DFT results

Compound & Space group & Case & lab value & Theory & Remark & Result \\
\hline
cubic Sc$_5$CuS$_8$ & F$\bar{4}$3m, #216 & - & - & HSE06 & - & cell parameter a 10.60 angstrom; ρ 3.040 g/cm3; average nearest-neighbor distance 2.451 angstrom; average distance from S to its 4 nearest neighbors 2.542 angstrom \\
rhombohedral Sc$_4$Ru$_2$NiGa & R$\bar{3}$m, #166 & - & - & r2SCAN & - & cell parameter a 4.545 angstrom; cell parameter along the c axis 22.34 angstrom \\
Tl5F3Br2 & C2/m & S substituting for Br, 25% S & - & PBEsol & - & cell parameter a 13.76 angstrom; b-axis length 4.289 angstrom; cell parameter along the c axis 9.480 angstrom; average distance from the impurity site to the 7 nearest atoms 3.112 angstrom; volumetric strain based on volume per atom -8.490 % \\
SrAuZn2Ge & Fmm2 & - & - & PBEsol & - & cell parameter a 6.028 angstrom; b-axis length 6.061 angstrom; cell parameter along the c axis 10.96 angstrom; ρ 8.098 g/cm3; average nearest-neighbor distance 2.702 angstrom; average distance from Sr to its 16 nearest neighbors 3.379 angstrom \\
Rb2MoO2S2 & C2/c & - & - & HSE06 & - & cell parameter a 11.92 angstrom; b-axis length 7.350 angstrom; cell parameter along the c axis 10.34 angstrom; ρ 3.187 g/cm3; average nearest-neighbor distance 2.220 angstrom; interaxial angle β in the conventional cell 123.4 ° \\
triclinic ordered Cd$_{0.625}$Hg$_{0.375}$Se$_{0.75}$Te$_{0.25}$ & P1, #1 & - & - & r2SCAN & - & cell parameter a 4.433 angstrom; b-axis length 9.855 angstrom; cell parameter along the c axis 11.71 angstrom \\
monoclinic BaN$_3$Cl & P2$_1$/m, #11 & - & - & HSE06 & - & cell parameter a 4.531 angstrom; b-axis length 5.605 angstrom; cell parameter along the c axis 7.914 angstrom \\
rhombohedral Al$_8$C$_3$N$_4$ & R$\bar{3}$m, #166 & B atom occupying a C lattice site (6-fold site), 11.1% B & - & r2SCAN & - & cell parameter a 3.228 angstrom; cell parameter along the c axis 55.15 angstrom; average distance from the impurity site to the 6 nearest atoms 2.106 angstrom; volumetric strain based on volume per atom 0.566 % \\
tetragonal SrMg$_6$Ag$_2$ & P4/mmm, #123 & - & - & r2SCAN & doubtful: the k-mesh, or the interpolation on it, may be too coarse & cell parameter a 4.464 angstrom; cell parameter along the c axis 10.74 angstrom \\
tetragonal Ga$_2$SSe$_2$ & I4$_1$md, #109 & - & - & HSE06 & - & cell parameter a 7.022 angstrom; cell parameter along the c axis 11.36 angstrom \\
1T-vanadium diselenide & - & - & a = 3.355, c = 6.134 Å (CdI2 type) & r²SCAN+D3(BJ) & - & cell parameter a 3.401 angstrom; cell parameter along the c axis 6.077 angstrom \\
YRuZn4 & F-43m & - & - & r2SCAN & - & cell parameter a 7.177 angstrom \\
TaSnPtS6 & P1 & V substituting for Ta, 1 in 4 & - & r²SCAN+rVV10 & - & cell parameter a 3.555 angstrom; b-axis length 5.773 angstrom; cell parameter along the c axis 9.350 angstrom \\
ZrSeTe & P21/m & Br substituting for Te, 12.5% Br & - & r²SCAN+D3(BJ) & - & cell parameter a 6.583 angstrom; b-axis length 3.872 angstrom; cell parameter along the c axis 6.692 angstrom; average distance from the impurity site to the 3 nearest atoms 2.869 angstrom; volumetric strain based on volume per atom -1.169 % \\
monoclinic ScFe$_6$Ga$_6$ & C2/m, #12 & Al atom occupying a Ga lattice site (site 2 of 3), 1 in 12 & - & r2SCAN & - & cell parameter a 9.802 angstrom; b-axis length 8.569 angstrom; cell parameter along the c axis 4.958 angstrom; average distance from the impurity site to the 14 nearest atoms 2.812 angstrom; volumetric strain based on volume per atom -0.116 % \\
copper aluminate spinel & - & Nb atom occupying an Al lattice site, 1 in 8 & - & PBEsol & - & cell parameter a 8.177 angstrom; average distance from the impurity site to the 6 nearest atoms 2.002 angstrom; volumetric strain based on volume per atom 3.622 % \\
tetragonal Pd$_3$Al & P4/mbm, #127 & - & - & PBEsol & - & cell parameter a 5.385 angstrom; cell parameter along the c axis 7.870 angstrom \\
monoclinic ordered SnSi$_{1.5}$Ge$_{1.5}$C & C2, #5 & In atom occupying a Sn lattice site, 1 in 6 & - & r2SCAN & - & cell parameter a 11.33 angstrom; b-axis length 5.276 angstrom; cell parameter along the c axis 8.210 angstrom; average distance from the dopant site to its nearest neighbor 2.267 angstrom; volumetric strain based on volume per atom -0.119 % \\
rhombohedral CrSb$_3$S$_8$ & R$\bar{3}$m, #166 & - & - & rVV10 & - & cell parameter a 7.395 angstrom; cell parameter along the c axis 17.47 angstrom \\
monoclinic Li$_2$MgSnS$_4$ & Pc, #7 & - & - & r2SCAN & - & cell parameter a 6.441 angstrom; b-axis length 6.871 angstrom; cell parameter along the c axis 10.29 angstrom; ρ 2.661 g/cm3; average nearest-neighbor distance 2.411 angstrom; interaxial angle β in the conventional cell 128.6 ° \\
ilmenite-type nickel titanate & - & Ba atom occupying a Ti lattice site, 1 in 8 & - & r2SCAN & not the ground state & cell parameter a 5.110 angstrom; cell parameter along the c axis 13.73 angstrom; average distance from the impurity site to the 6 nearest atoms 2.564 angstrom; volumetric strain based on volume per atom 3.305 % \\
cubic yttrium hexaboride & Pm$\bar{3}$m, #221 & Br atom occupying a B lattice site, 1 in 24 & - & PBEsol & - & cell parameter a 4.200 angstrom; average distance from the impurity site to the 5 nearest atoms 2.424 angstrom; volumetric strain based on volume per atom 9.352 % \\
FeCo3Al2 & P4/mmm & Ir substituting for Co (8-fold site), 1 in 12 & - & PBEsol & - & cell parameter a 2.842 angstrom; cell parameter along the c axis 8.493 angstrom; average distance from the impurity site to the 8 nearest atoms 2.516 angstrom; volumetric strain based on volume per atom 1.838 % \\
HfTi2Te6 & - & sheet & - & r2SCAN & - & cell parameter a 6.713 angstrom; thickness between the outermost atoms 3.420 angstrom \\